DFT results

Q: What does r²SCAN give for La₂Pd₃InGe₄ (space group No. 115)?
A: The lanthanum 5d density of states at the Fermi energy per eV per lanthanum atom is 0.41, the lanthanum 4f density of states at the Fermi energy per eV per lanthanum atom is 0.092, the palladium 4d density of states at the Fermi energy per eV per palladium atom is 0.21, the indium 5s density of states at the Fermi energy per eV per indium atom is 0.020, the indium 5p density of states at the Fermi energy per eV per indium atom is 0.12 and the germanium 4s density of states at the Fermi energy per eV per germanium atom is 0.050.

Task: estimate the HSE result for HfZr2Pd4Sb4 (space group Pm).
Answer: theoretical E_gap with SO coupling 0.00 eV

Task: estimate the r²SCAN result for Ag8Ga (space group I4/mmm).
Answer: theoretical band gap 0.00 eV

Q: What does r²SCAN give for LaRhAg (space group No. 51)?
A: The ε2^inter(3 eV) is 12 and the ε2^inter(5 eV) is 6.1.

Q: What does r²SCAN + SOC give for PbRhIO₆ (space group No. 149)?
A: The electronic band gap at the r2SCAN+SOC level is 0.97 eV.

Q: What does r²SCAN+rVV10 give for C15H15NO4S (space group P-1)?
A: The minimum hydrogen–nitrogen bond distance d_min is 1.01 Å, the minimum carbon–hydrogen bond distance d_min is 1.08 Å, the minimum carbon–oxygen bond distance d_min is 1.23 Å, the minimum carbon–nitrogen bond distance d_min is 1.37 Å, the closest C–C contact distance is 1.38 Å and the minimum oxygen–sulfur bond distance d_min is 1.43 Å.

Task: estimate the r²SCAN result for RbNb₃O₈ (space group No. 59).
Answer: distance to the convex hull 0.0 meV atom⁻¹, cohesive energy per atom 6.41 eV per atom and D_calc 4.20 g/cc

Q: What does r²SCAN give for the Mössbauer hyperfine parameters of 99Ru in Sc₃MnRu₄ (space group No. 123)?
A: The site-averaged isomer shift δIS (rel. to Ru metal) is -0.12 mm/s.